| compound | case | functional | remark | largest free energy barrier at 25 °C measured from the reactants or any preceding minimum [kJ mol⁻¹] |
|---|---|---|---|---|
| the aqueous oxidation of the Si-P bond of SiH2(OH)-PH2 (a cluster model of phosphorus-doped silicon) by H2O2 | 3 further explicit waters, etchant at 1 mol/L, an alternative to the lowest path found, multistep oxidation | r2SCAN-D4/SMD//B3LYP-D4 | this method missed its lab check | 64.9 |